## FeCo4Pt (Amm2)
GAM results
remark: doubtful: it includes the strain energy of another functional's geometry
formation enthalpy: -0.01 eV atom⁻¹

## MgLaCu2 (P63/mmc)
TM results
remark: doubtful: it includes the strain energy of another functional's geometry
formation enthalpy: -0.08 eV atom⁻¹

## Cr3Mo3Ge2 (R-3), superlattice with 2/2 periodicity
r2SCAN+rVV10 results
formation enthalpy: -0.01 eV atom⁻¹

## ScTiAu2 (Pmm2), superlattice with 1/1 periodicity
r²SCAN results
remark: doubtful
formation enthalpy: -0.63 eV atom⁻¹

## Co2Ag (I4/mmm)
AM05 results
remark: doubtful: it includes the strain energy of another functional's geometry
formation enthalpy: 0.30 eV atom⁻¹

## MoWFe2Pt4 (P4/mmm), 2 + 2 superlattice
GGA-PBEsol results
formation enthalpy: -0.25 eV atom⁻¹

## CdPbP2 (I-42d)
SG4 results
formation enthalpy: 0.17 eV atom⁻¹

## Al2SeS (Cmmm), 3 + 3 superlattice
r²SCAN results
formation enthalpy: -0.71 eV atom⁻¹